Relaxed structures from a DFT study of the reaction SiHCl3* → SiHCl2* + Cl* on Si-terminated tetragonal WSi2(112) precovered with 4.8 CH3 per nm²

They can include metastable forms and reference structures, such as a clean host or a free molecule. Learned potentials proposed many of the starting structures, and made any amorphous part.

A slab (C6H18Si60W24), relaxed in rev-vdW-DF2 with the first 48 atoms held:
108
Lattice="12.8777 0 0 -3.2607 9.6582 0 0 0 27.5" pbc="T T F"
Si 3.079 3.092 6
Si 9.518 3.092 6
Si -0.154 6.311 6
Si 6.285 6.311 6
Si 3.051 9.531 6
Si 9.49 9.531 6
Si 5.51 2.3 6.67
Si 11.949 2.3 6.67
Si 2.276 5.519 6.67
Si 8.715 5.519 6.67
Si -0.957 8.739 6.67
Si 5.482 8.739 6.67
W 1.479 1.485 7.322
W 7.918 1.485 7.322
W 4.685 4.705 7.322
W 11.124 4.705 7.322
W 1.451 7.924 7.322
W 7.89 7.924 7.322
Si 3.887 0.671 7.973
Si 10.326 0.671 7.973
Si 0.654 3.89 7.973
Si 7.093 3.89 7.973
Si 3.86 7.109 7.973
Si 10.299 7.109 7.973
Si 3.085 3.098 8.643
Si 9.524 3.098 8.643
Si -0.148 6.317 8.643
Si 6.29 6.317 8.643
Si 3.057 9.537 8.643
Si 9.496 9.537 8.643
W 5.493 2.283 9.294
W 11.932 2.283 9.294
W 2.26 5.503 9.294
W 8.699 5.503 9.294
W -0.973 8.722 9.294
W 5.465 8.722 9.294
Si 1.462 1.468 9.946
Si 7.901 1.468 9.946
Si 4.668 4.688 9.946
Si 11.107 4.688 9.946
Si 1.435 7.907 9.946
Si 7.874 7.907 9.946
Si 3.893 0.676 10.616
Si 10.332 0.676 10.616
Si 0.66 3.896 10.616
Si 7.099 3.896 10.616
Si 3.866 7.115 10.616
Si 10.304 7.115 10.616
W 6.28 6.305 11.234
W 9.511 9.549 11.239
W 3.088 3.095 11.266
W 9.524 3.103 11.252
W -0.148 6.319 11.256
W 3.049 9.542 11.255
Si 5.499 2.313 11.892
Si 11.945 2.3 11.876
Si 2.29 5.517 11.892
Si 8.681 5.55 11.886
Si -0.959 8.738 11.87
Si 5.51 8.705 11.883
Si 1.45 1.477 12.77
Si 7.891 1.462 12.766
Si 4.717 4.737 12.79
Si 11.087 4.677 12.788
Si 1.442 7.894 12.765
W 10.338 0.686 13.128
W 0.665 3.91 13.133
W 7.127 3.911 13.147
W 3.887 7.145 13.146
Si 7.742 7.777 13.066
W 3.911 0.696 13.178
W 10.32 7.134 13.162
Si 3.023 9.51 13.845
Si 9.412 9.505 13.816
Si 9.496 3.033 13.857
Si 3.052 3.088 13.854
Si -0.166 6.258 13.856
Si 6.143 6.173 14.326
Si -0.94 8.769 14.336
Si 5.631 2.299 14.527
Si 11.979 2.349 14.497
Si 8.824 5.465 14.484
Si 2.295 5.593 14.515
Si 5.455 8.851 14.487
C 5.915 5.942 16.226
C 5.531 2.185 16.43
C 12.003 2.316 16.399
C 2.154 5.54 16.418
C 9.119 5.475 16.368
C 5.442 9.134 16.373
H 8.497 0.547 16.533
H 6.135 4.904 16.507
H 10.191 5.274 16.529
H 4.885 6.188 16.515
H 5.049 1.245 16.737
H 0.137 2.044 16.741
H 1.264 4.973 16.725
H 11.278 1.597 16.805
H 4.941 3.025 16.827
H -1.107 3.321 16.788
H 8.903 6.471 16.784
H 2.084 6.565 16.814
H 6.589 6.596 16.799
H 6.434 8.917 16.8
H 6.541 2.238 16.867
H 8.525 4.72 16.901
H 3.042 5.06 16.856
H 4.683 8.538 16.9
